Simulation summary

With r²SCAN, we obtain for Ag4SiGeS6 (Cm) (pressure: 8 GPa) a hole mass (harmonic mean over directions) of 0.905 m_e.